Simulation summary

crystal  system  theory  remark  stable charge with the Fermi level at the VBM of β-Ga2O3 [e]  stable charge with the Fermi level at the CBM of β-Ga2O3 [e]
interstitial H near the interface of amorphous Al2O3 on β-Ga2O3(-201)  host a-Al2O3, depth from interface 2: 1.1 Å, bonded neighbors: 1 O at q = +1, 1 Ga at q = -1  HISS  one site in one model; shallow levels aren't counted  1  -1